First-principles data

- TaZrC2 (Pmm2), -2.25% biaxial strain in the (001) plane: LAK mean density of states in a window of roughly ±0.4 eV centred on E_F 0.244 states/eV per atom
- Ti4Co5Ni (P4/mmm), +1% biaxial strain in the (110) plane, other dimensions held: GGA-PBEsol spin polarization P close to the Fermi level -20.45 %, mean in-plane stress (negative in compression) 4.342 GPa
- MoNbSe3Te (P3m1), +2% biaxial strain in the (0001) plane: r²SCAN+D3(BJ) lattice constant a 3.499 Å, length of lattice vector c 13.12 Å, density 6.604 g/cc, average nearest-neighbor distance 2.612 Å, minimum first-shell distance around Te 2.788 Å, longest center-to-vertex distance in the Te coordination polyhedron 2.788 Å
- TaC (P6_3mc): PET-OMAD-S (machine-learned potential) (remark: without LO-TO splitting) highest Γ-point phonon frequency 682 cm-1